We ran rev-vdW-DF2//r2SCAN+rVV10 on the reaction Hf(NMe2)4 → C8H23HfN4* + H* (by C-H scission; Hf(NMe2)4 = tetrakis(dimethylamido)hafnium) at a full inhibitor layer of C6H6 (bound by C6H6 → C6H6*; 2.5 per nm²), less one molecule per cell, on bare Ru(0001) (1.57 nm² cell) (remark: not checked against measurements; no path to this product was searched; the inhibitors move aside, over an unknown barrier) and found that its reaction energy from the separated reactants to the adsorbed products is -1.20 eV.
When a Ga atom (bonded to 5 O; 3.66 Å from the defect) at interstitial H (charge +1; as a hydroxyl; nearest metals Ga at 2.3 Å, Zn at 2.6 Å, In at 2.8 Å, In at 2.9 Å and In at 3.0 Å) in a-InGaZnO4 is calculated with LAK on r2SCAN geometries (remark: such values missed their lab check; a learned potential made the glass; includes a lasting rearrangement of the glass), the ⁷¹Ga C_Q is 5.8 MHz.
When SiMe4 adsorbed on bare AlN(10-10) (coverage 1.08 per nm², reacted: split into SiC3H9 (on Al and N) and CH3 (on Al), 1 Si-C bond opened) is calculated with r2SCAN+rVV10 (remark: not checked against measurements; other products may be lower), the reactive adsorption energy relative to the gas-phase molecule (negative = exothermic) is -2.25 eV.
We ran RPBE//r2SCAN+rVV10 on the reaction Hf* + 4 F* + 4 HCOOH(g) → Hf vacancy + Hf(HCOO)4(g) + 4 HF(g) at a top Hf atom (originally bonded to 5 F and 1 O) on amorphous HfO2 surface with an F coverage of 6.7 nm⁻² (1.19 nm^2 surface supercell) (remark: r2SCAN+rVV10 missed its lab check on which materials etch; one patch of a glass that a learned potential made; the surface is metastable, as it has a lower form) and found that its overall reaction energy per atom removed is 3.23 eV.
We ran DFT-PBEsol on Mg-substituted wurtzite ZnO (33.3% cation-site substitution) ((0001) thin film under 0% biaxial strain, one quasirandom Zn32Mg16O48 supercell, monodomain state) (remark: not checked against measurements) and found that its e33 is 1.38 C/m², its e31 is -0.64 C/m², its e15 is -0.47 C/m² and its e31,f is -1.38 C/m².
We ran r2SCAN+rVV10 on P42/nmc tetragonal ZrO2, Gd on 6.25% of cation sites, compensating O vacancies on 1.56% of O sites (lattice-matched to the polar phase's (001) plane under -3% biaxial strain, own minimum-energy orientation, cation disorder from a single Zr30Gd2O63 SQS) (remark: this method missed its lab check) and found that its εr^S (static, mean) is 34.1, its out-of-plane static dielectric constant at fixed strain, with the fourfold axis along the film normal is 20.4, its lowest eigenvalue of the clamped static dielectric tensor is 20.4, its intermediate principal clamped static permittivity ε^S is 39.8 and its highest principal static k value at fixed strain is 42.1.
We ran PBEsol ΔSCF on HSE06 geometries on an O atom (bonded to 1 H at 0.99 Å and 2 In at 2.03 to 2.08 Å; bonded to the added H; 1.2 Å into the amorphous InGaZnO4 from the interface) at an O vacancy with added H (charge +3; 1.8 Å into the amorphous InGaZnO4 from the interface) in a stack of SiO2 on InGaZnO4 (both amorphous) (remark: atoms' shifts narrowly missed their lab check; one small model of the interface; includes a wider rearrangement of the stack; atoms move off their sites; the passivant doesn't stay bonded at the defect; a final state kept from drawing electrons into an empty level) and found that its O 1s chemical shift from the average binding energy in the bulk-like region of the amorphous InGaZnO4 in the absence of the defect is 2.48 eV, its initial-state component of the O 1s binding-energy shift, referenced to the average peak position inside the pristine a-InGaZnO4 is 1.75 eV and its O 1s binding energy shift arising from final-state effects, relative to the average line inside the amorphous InGaZnO4 in the absence of the defect is 0.73 eV.
We ran ωB97M-V//ωB97X-D3(BJ) on the gas-phase dissociative electron attachment e⁻ + TiCp(OMe)2 → TiCp(OMe) + OCH3⁻ (remark: not checked against measurements) and found that its thermochemical threshold Eth(0 K) is 2.87 eV.
When the reaction Mo((CH3)3CN)2(N(CH3)2)2* + H* → Mo((CH3)3CN)2(N(CH3)2)* + HN(CH3)2* on Mo(110) precovered with 9.1 H per nm² (1.75 nm² cell) is calculated with optB88-vdW//rev-vdW-DF2 (remark: the same calculation in rev-vdW-DF2 missed its lab check on clean surfaces' barriers; the barrier may be too low, as DFT didn't follow the whole path; DFT didn't follow the whole path), the activation energy relative to the separately adsorbed reactants is 1.40 eV.
When gaseous Ru(C6H6)(chd) (name: (benzene)(1,3-cyclohexadiene)ruthenium) is calculated with binary-encounter-Bethe (BEB) theory on Hartree-Fock orbitals with an ωB97M-V threshold (remark: not checked against measurements; Hartree-Fock's electronic state may differ from DFT's), the total electron impact ionisation cross-section at 50 eV is 31.5 Å², the total electron impact ionisation cross-section at 70 eV is 33.2 Å², the total electron impact ionisation cross-section at 100 eV is 32.3 Å², the total electron impact ionisation cross-section at 200 eV is 25.6 Å², the total electron impact ionisation cross-section at 500 eV is 15.1 Å² and the total electron impact ionisation cross-section at 1000 eV is 9.15 Å².
When the aqueous cleavage of the Si-N bond of Si(OH)3-NHCH3 (a cluster model of SiCN) by water (3 further explicit waters, in pure water, an alternative to the lowest path found, associative path) is calculated with ωB97M-V/SMD//B3LYP-D4 (remark: this method missed its lab check; ωB97M-V's Si-N barriers are far below those from measured etch rates), the Δ‡G at 25 °C (greatest increase from the reactants or any preceding local minimum) is 53.5 kJ mol⁻¹.
We ran LAK on r2SCAN geometries on an O atom (bonded to 1 In and 3 Zn at 1.97 to 2.15 Å) in amorphous In-Zn-O with In:Zn = 1:5 (quenched structure 2, no defects) (remark: such values missed their lab check; a learned potential made the glass) and found that its ¹⁷O quadrupolar coupling constant C_Q is 2.60 MHz.
We ran rev-vdW-DF2 on atomic Al adsorbed on Al-terminated θ-CuAl2(001) precovered with 10.9 O per nm² (cell cross-section 1.46 nm^2) (remark: this method missed its lab check on clean surfaces; the surface itself rearranges; the layer has a lower arrangement that the search missed; may include a further rebuilding of the surface) and found that its formation energy, Al(s) reference is -0.78 eV and its change in adsorbate binding energy from the clean surface (positive = weakened, negative = strengthened) is -0.85 eV.
When the gas-phase reaction Zn(C2H5)(hfac) → ZnH(hfac) + C2H4 (hfac: hexafluoroacetylacetonate) is calculated with ωB97M-V//PBE0-D3(BJ) (remark: this method missed its lab check on main-group barriers), the activation enthalpy at 298 K (one step) is 196.0 kJ mol⁻¹.
We ran PBE0-D3(BJ) on r2SCAN+rVV10 geometries on the reaction Zr-O + H2 → Zr-H + H-O of one molecule with one Zr-O bond in amorphous ZrO2 (at one 2.02 Å bond picked as typical, with the attacked Zr bonded to 7 O, and the leaving O to 3 Zr at angles of 107° and 145° to the bond) (remark: a learned potential made the glass) and found that its computed gamma-point energy gap of the simulation cell before exposure to the molecule is 5.95 eV and its computed band gap Eg of the simulation cell (Γ point, pre-reactive complex) is 5.94 eV.
When the gas-phase reaction Sc(acac)3 → Sc(acac)2(CH3) + CH3C(O)CHCO (acac: acetylacetonate) is calculated with transition-state theory on PBE0-D3(BJ)//ωB97M-V with Lindemann falloff (remark: the same calculation in ωB97M-V missed its lab check on main-group rates; the saddle lies below the separated products; a bond opens before this saddle, over an unknown barrier), the log10 of the upper limit to the rate constant in s⁻¹ at 300 °C in 100 Pa of N2 is -14.3.
When CH3C(C)CH/Mo5Si3(110) (Si-terminated) is calculated with rev-vdW-DF2 (remark: this method missed its lab check), the ΔE_form (ref. CH4(g) and H2(g)) is 4.01 eV.
When the gas-phase reaction ZrEt(NMe2)3 → ZrH(NMe2)3 + C2H4 is calculated with PBE0-D3(BJ), the absolute value of the TS imaginary frequency is 268 1/cm, the interatomic distance between carbon and hydrogen in the transition state, for the bond that breaks is 1.830 Å, the interatomic distance between zirconium and carbon in the transition state, for the bond that breaks is 2.609 Å and the dTS(Zr-H), forming bond is 1.915 Å.
When C on Si's site next to interstitial O in β-Si3N4 (P63/m) (charge -1, spin 1/2, about C1 symmetry, nucleus: Si with 4 N at 1.71 to 1.74 Å, 1.71 Å from the atom with the most spin) is calculated with hybrid DFT (HSE06) (remark: this charge is never the stable one), the N↑ − N↓ in the atom's Voronoi cell is 0.013 electrons, the local s-channel spin population (PAW-sphere projection) is -0.004 electrons, the integrated p spin density inside the atomic PAW sphere is -0.005 electrons and the d contribution to the site's PAW-sphere spin magnetisation is 0.011 electrons.
When Rb4Au7Sn2 (R-3m) (r2SCAN structure) is calculated with hybrid DFT (HSE06), the areal ballistic conductance for transport normal to the (0001) plane is 0.199 ×10¹⁵ S/m², the areal ballistic conductance for transport normal to the (10-10) plane is 0.137 ×10¹⁵ S/m², the areal ballistic conductance for transport normal to the (11-20) plane is 0.135 ×10¹⁵ S/m² and the areal ballistic conductance for transport normal to the (10-11) plane is 0.139 ×10¹⁵ S/m².
We ran PBE0-D3(BJ)/SMD//B3LYP-D4 with 12 explicit outer waters on the solution-phase equilibrium [SbF(OH)5]⁻ ⇄ [SbOF(OH)4]²⁻ + H⁺ (solvent: water) (remark: the same calculation in ωB97M-V/SMD missed its lab check; the method's mean absolute error on like measurements is 2.2 log units) and found that its acid ionization constant (pK_a) at 25 °C is 11.0.
When dissociative electron attachment to gas-phase SOCl2 yielding SOCl⁻ + Cl is calculated with r2SCAN-D4//ωB97X-D3(BJ) (remark: not checked against measurements; a ground state's spin is unsure), the thermochemical threshold Eth(0 K) is 0.45 eV.
We ran r2SCAN on HSE06 geometries on the complex formed by a substitutional platinum dopant and oxygen at an interstitial site (Pt_Si–O_i) in Si (charge +1, spin 1/2, about Cs symmetry, nucleus: Si with 4 Si at 2.35 to 2.37 Å, 5.89 Å from the atom with the most spin, mean of 2 alike) (remark: probably depends on the cell's size) and found that its N↑ − N↓ in the atom's Voronoi cell is 0.012 electrons.
We ran r2SCAN-D4//ωB97X-D3(BJ) on gaseous ReO(OH) (name: hydroxooxorhenium) (remark: the singlet is spin-contaminated, so the true gap is probably about twice this) and found that its S–T gap E_singlet − E_triplet (without ZPVE) is 0.17 eV.
We ran r2SCAN+rVV10 on one Ta atom on free-standing monolayer 1T-SnS2 with two S vacancies, one in each face and as close as they can be (remark: this method missed its lab check; a lower state that displaces an atom of the sheet isn't counted) and found that its adsorption energy at the most stable site, relative to the isolated atom (positive = bound) is 7.88 eV, its formation energy at the most stable site, referenced to bulk Ta is 0.43 eV and its energy at the most stable site relative to an adatom on the pristine sheet is -0.82 eV.
When the surface reaction CH3(a) → CH2(a) + H(a) on Ir(111) with CH3 preadsorbed at 7.8 nm⁻² (cell cross-section 1.03 nm^2) is calculated with harmonic transition-state theory on RPBE//rev-vdW-DF2, the base-10 logarithm of the forward reaction rate constant in s⁻¹ at 200 °C is 10.6, the base-10 logarithm of the forward reaction rate constant in s⁻¹ at 300 °C is 11.1 and the base-10 logarithm of the forward reaction rate constant in s⁻¹ at 400 °C is 11.5.
When a substitutional fluorine impurity at the oxygen site (F_O) in θ-Al2O3 (net charge 0, electron spin 1/2, host O site with 3 bonds to Al averaging 1.79 Å, symmetry close to Cs) is calculated with DD-PBE0 on HSE06 geometries (remark: this charge is never the stable one), the total net spin on aluminum atoms is 0.61 electrons, the total net spin on fluorine atoms is 0.11 electrons and the total net spin on oxygen atoms is 0.28 electrons.
When the Σ13 (431)[-111] symmetric tilt grain boundary in bcc W is calculated with LAK + Landauer transport (remark: the same calculation in r2SCAN missed its lab check), the specific resistance (resistance × area) is 1.89 fΩ m², the average reflection probability R is 57.6 % and the G/A (Landauer) is 0.3049 ×10¹⁵ S/m².
When the band of the S-H stretch of SH2 bonded to Zn (the 2nd highest in wavenumber of 6 such; 3 modes per cell) on zinc-blende ZnS(110), with one H2S for each top Zn, a third of them split into SH and H (1.2 nm² cell) is calculated with DFT-PBEsol, the intensity-weighted centroid of the harmonic frequencies is 2251 1/cm.
When polar Pca2₁ Hf0.5Zr0.5O2 containing Er on 6.25% of cation sites together with compensating O-site vacancies on 1.56% of O sites (Hf15Zr15Er2O63 SQS (one configuration), (111) film, in-plane strain -2% biaxial, single domain, long axis labelled 1, polarization axis labelled 3 with its sense taken from the fluorite parent) is calculated with DFT (r2SCAN) (remark: not checked against measurements), the elastic modulus C11 is 400 GPa, the elastic modulus C22 is 402 GPa, the elastic modulus C33 is 398 GPa, the elastic modulus C23 is 139 GPa, the elastic modulus C13 is 135 GPa and the elastic modulus C12 is 170 GPa.
We ran a mean-field microkinetic model on r2SCAN+rVV10//rev-vdW-DF2 (worse than guessing on published processes) on three-step thermal ALD of rhodium on the Rh(111) surface with a Rh(hfacac)(CO)2–O2–H2 pulse sequence (doses: 10 Pa for 2 s then 100 Pa for 10 s then 100 Pa for 10 s, with 5 s purges, hfac: hexafluoroacetylacetonate) (remark: this model missed its lab check; depends on steps whose barriers are unknown; the model has no sink for the precursor's carbon, so any that stays limits growth; no sign that the precursor is stable; the slab's lower magnetic state isn't used) and found that its atomic layer deposition window, upper temperature (scanned 50–400 °C) is 400 °C.
When the aqueous equilibrium [WOF5]⁻ + HF ⇌ [WF6(OH)]⁻ is calculated with r2SCAN-D4/SMD//B3LYP-D4 with no outer waters (remark: not checked against measurements, and ωB97M-V/SMD's mean absolute error on binding constants is 8.1 log units), the decimal logarithm of the equilibrium constant K at 25 °C is -8.7.